compound  space group  system  method  remark  isotropic part of the ²⁹Si hyperfine tensor [MHz]  anisotropic part b of the silicon-29 hyperfine interaction (where A∥ = a + 2b) [MHz]
diamond cubic Si  Fd-3m  Au(Si)–C(Si) center, charge 0, spin 1/2, about Cs symmetry, nucleus: Si with 4 Si at 2.36 Å, 3.87 Å from the atom with the most spin  DD-PBE0 on HSE06 geometries  the isotropic part lacks core polarization  -13.0  -3.21